Computed values

* a-SiO$_{2}$ with 4.1 OH/nm², reaction O-H* + O-ZnCl* → (O)2Zn* + HCl (later ligand exchange; following O-H* + ZnCl2 → O-ZnCl* + HCl; the grafted Zn is bonded to one O and one OH of the surface), 1.45 nm² surface cell: r²SCAN+rVV10 (remark: one patch of a glass that a learned potential made; the saddle may be that of another motion) Bader atomic charge Q(O) of the reacting atom in the transition-state structure -1.50 e, Bader atomic charge Q(H) of the reacting atom in the transition-state structure 0.34 e, Bader atomic charge Q(Zn) of the reacting atom in the transition-state structure 1.34 e, Bader atomic charge Q(Cl) of the reacting atom in the transition-state structure -0.29 e